First-principles data

[LAK on r2SCAN geometries] a-In–Ga–Zn–O with cation ratio In:Ga:Zn = 2:3:1, O atom (bonded to 2 In and 1 Ga; 2.66 Å from the defect) at an O vacancy holding one H (charge -1; as H on metal; the missing O was bonded to 2 In and 2 Ga; nearest metals Ga at 1.8 Å, In at 2.4 Å, Ga at 2.5 Å, In at 3.1 Å and In at 3.3 Å) (remark: such values missed their lab check; a learned potential made the glass; it may ionize in a larger cell; metals trap two of the electrons, and in HSE06 such forms are almost never as stable as charge +1): nuclear quadrupole coupling constant C_Q of ¹⁷O = 5.56 MHz
[HISS] N_i point defect near the interface of a-HfO2 on a-InGaZn4O7, 0.6 Å into the amorphous HfO2 from interface 2, bonded to 3 O at charge +5, bonded to 1 Hf + 1 In + 1 O + 1 Zn at charge -1 (remark: one site in one model; includes a wider rearrangement of the stack; the defect moves or rebonds away from this site; not converged with the cell's size; the same calculation in HSE06 missed its lab check): effective correlation energy U (negative for negative-U behavior), charge state 0 = 0.23 eV
[r2SCAN+rVV10] otherwise hydrogen-covered InN(0001) surface, reaction C2H5* + H* → C2H6(g) (recombinative desorption) at two neighbouring top atoms (In-C2H5 and In-H), H on 3 of every 4 surface atoms, 1.30 nm² slab cell (remark: its electronic state is in doubt): ZPE(separated products) − ZPE(initial state) = 0.10 eV
[rev-vdW-DF2] α-cristobalite SiO2(101) with 4.9 single silanols per nm², band of the bend of OH bonded to Si (the lower in wavenumber of 2 such; 2 modes per cell) at the reacting site before the step Al-O-H* + HfCl4 → Al-O-HfCl3* + HCl (earlier: AlMe3 monomer binds at O-H and loses Me as CH4, then H2O replaces the grafted group's Me with OH, releasing CH4 (twice)), 1.6 nm² cell (remark: such values missed their lab check in r2SCAN+rVV10; less sure, as it couples to atoms that were held): intensity-weighted harmonic frequency ΣI_iω_i/ΣI_i = 830 1/cm
[LAK on r2SCAN geometries] a-In–Ga–Zn–O with cation ratio In:Ga:Zn = 1:1:2, Zn atom (bonded to 4 O; 3.75 Å from the defect) at an O vacancy with one H 3.4 Å away (charge -1; as H on metal; the missing O was bonded to 1 Ga and 3 Zn; the metals nearest to the vacant site are Zn at 1.5 Å, Ga at 1.6 Å, Zn at 2.8 Å, Zn at 3.3 Å and Zn at 3.4 Å) (remark: such values missed their lab check; a learned potential made the glass; metals trap two of the electrons, and in HSE06 such forms are almost never as stable as charge +1): ⁶⁷Zn quadrupole coupling C_Q (eQV_zz/h) = 20.6 MHz
[optB88-vdW//rev-vdW-DF2] conversion of adsorbed 1,3-cyclohexadiene into cyclo[CH2CHCHCHCHCH]* and H* on Ir(111) precovered with 2.9 CH2CHCH2/nm², 1.03 nm² cell, chd: 1,3-cyclohexadiene (remark: the same calculation in rev-vdW-DF2 missed its lab check on clean surfaces' barriers; the layer rearranges into a higher form than its reference, and a lower one may exist): E_a from the adsorbed reactant = 0.75 eV, change in apparent activation energy relative to the clean surface, both measured from the gas phase = 0.93 eV
[r2SCAN+rVV10] Ca-substituted polar orthorhombic HfO2 with Ca on 6.25% of cation sites and 3.12% of the O sites vacant to compensate it, 0% biaxially strained (001) film, disorder represented by a single Hf30Ca2O62 SQS, concerted polarization flip, polar and spacer layers exchanging roles: transition-state volume per cation = 33.46 Å^3, calculated band gap E_g (at the transition state) = 4.31 eV
[DFT-r2SCAN] C in place of Si at the coincidence-lattice heterointerface of C54 TiSi2(001) and Si-terminated 3C-SiC(111), 1 solute atom/0.59 nm², supercell matching 3:7 surface cells, rotation θ = 10.7°, ε(SiC) = 1.6%, 1%, with a < b < c (remark: not checked against measurements; an idealized interface, with no sites tried inside the SiC; includes a transfer of charge that parted faces wouldn't have): free-surface segregation energy from its most stable form, off the lattice sites beside an empty Si site, in bulk TiSi2 (negative if bound) (solute on the SiC fracture surface) = -1.30 eV
[harmonic transition-state theory on r2SCAN+rVV10//rev-vdW-DF2] reaction Ru(dmbd)(CO)3* → Ru(dmbd)(CO)2* + CO* on Ru(0001) precovered with 10.1 H per nm², 1.59 nm² cell, dmbd: 2,3-dimethylbutadiene (remark: the same calculation in rev-vdW-DF2 missed its lab check on clean surfaces' barriers; a ligand is bound by another atom than usual; the search may have missed a lower arrangement of the layer; may be too fast, as any rise to the separated fragments isn't counted): log10(k_f/s⁻¹) at 200 °C = 11.8, log10(k_f/s⁻¹) at 300 °C = 12.1, log10(k_f/s⁻¹) at 400 °C = 12.2
[ωB97M-V/SMD//B3LYP-D4 with 12 explicit outer waters] [Ni(C3H4N2)2(H2O)4]2+ = [Ni(C3H4N2)2(OH)(H2O)3]+ + H+ (aqueous), ligand, in any protonation state: pyrazole (remark: this method missed its lab check; the method's mean absolute error on like measurements is 1.6 log units): pKa value at 25 °C = 9.1, standard reaction Gibbs energy at 25 °C = 52.2 kJ/mol
[r2SCAN-D4/SMD//B3LYP-D4] HF2⁻-mediated Ge–O bond scission in the SiGe model cluster GeH(SiH3)2-OH in water, microsolvated by 3 extra waters, 1 mol/L etchant, associative route (remark: this method missed its lab check; no saddle was found, so a constrained structure stands in for it): Gibbs free energy change at 25 °C from the separated reactants to transition state 1 (Ge-F bond-forming step) = 46.4 kJ/mol, Gibbs free energy of TS3 (Ge-O bond cleavage) relative to the separated reactants at 25 °C = 26.6 kJ/mol
[DFT-r2SCAN] amorphous In-Ga-O with In:Ga = 1:5, O atom (bonded to 1 In and 2 Ga; 2.84 Å from the defect) at interstitial H (charge -1; as H on metal; nearest metals Ga at 1.5 Å, Ga at 2.6 Å, Ga at 2.7 Å, In at 2.8 Å and Ga at 3.1 Å) (remark: not checked against measurements; a learned potential made the glass; usually not the lowest form at this charge; includes a lasting rearrangement of the glass; without the cell's charged background, about 0.2 eV higher per unit of positive charge; with the core hole its sign may differ): initial-state O 1s core-level shift (CLS) from the mean O binding energy in the defect-free film = -0.22 eV, change in the atom's initial-state O 1s binding energy on introducing the defect = 0.24 eV
[r2SCAN ΔSCF on r2SCAN+rVV10 geometries] bare Ge(100), with buckled dimers (p(2×2)), C atom (bonded to 3 H and C; one of 3 alike) of intact adsorbed dicobalt hexacarbonyl tert-butylacetylene, coverage 0.78 per nm² (remark: not checked against measurements; partly dissociated, with a bond stretched by over 18%): core-level C 1s binding-energy shift (relative to C bonded to 3 H and C in gaseous CCTBA) = -1.64 eV, initial-state part of the C 1s shift (relative to C bonded to 3 H and C in gaseous CCTBA) = -0.09 eV, final-state (screening) part of the C 1s shift (relative to C bonded to 3 H and C in gaseous CCTBA) = -1.55 eV
[r2SCAN+rVV10] bare Co(0001), reaction F* + H* → HF (ligand's removal by adsorbed hydrogen; following HF → F* + H*), 0.84 nm² cell: Bader charge of the reacting F atom at the transition state = -0.66 e, Bader charge of the reacting H atom at the transition state = 0.08 e
[PBEsol + Landauer transport] Σ7 (321) symmetric tilt boundary about [-111] in CsCl-type RuAl with manganese in place of aluminum, 1.0 solutes per nm² of boundary (remark: the same calculation in r2SCAN missed its lab check on pure metals' clean boundaries; the solute hardly binds there; the solute's site lies off the boundary plane; what a magnetic solute adds depends strongly on the functional; may not be converged): ΔRA relative to the clean boundary = 0.17 fΩ m², RA product = 1.24 fΩ m², average reflection probability R = 62.8 %, Landauer conductance per unit area = 0.5083 ×10¹⁵ S/m²
[r2SCAN+rVV10] Si(110), with one H on each top Si atom, etch step Cl2(g) → Cl (on a further Si) + Cl (on the site's own Si and its neighbour Si), with the surface's Si-Si and Si-Si parted (the first reaction of Cl2 near the Si-Si back bond of (*Si)(*SiH)2SiCl), 1.25 nm² cell (remark: not checked against measurements): energy of adsorption before reaction (negative = favourable) = -0.20 eV, E_rxn (product minus isolated reactants) = -0.58 eV